With hybrid DFT (HSE06), we obtain for Mg at the W position (MgW) in 2H-WSe$_2$ a distance from the Mg atom to its nearest neighbour, Se (charge 0) of 2.59 Å, a displacement of the Mg atom from the lattice site (charge 0) of 0.06 Å, a distance from the Mg atom to its nearest neighbour, Se (charge -1) of 2.60 Å and a displacement of the Mg atom from the lattice site (charge -1) of 0.04 Å.
Calculations on a Mg interstitial defect ($\mathrm{Mg_{i}}$) in α-GeSe with hybrid DFT (HSE06) (remark: the guest may have taken a host atom's site; this charge state isn't settled) yield a distance from the Mg atom to its nearest neighbour, Se (charge 0) of 2.47 Å.